Calculated properties

- monoclinic La$_2$Pt$_8$P [#8], neutral lanthanum-on-platinum antisite (site 2 of 5), 33-atom simulation cell, with respect to the elemental phases: SCAN+rVV10 (remark: doubtful: it includes the strain energy of another functional's geometry) formation enthalpy 1.96 eV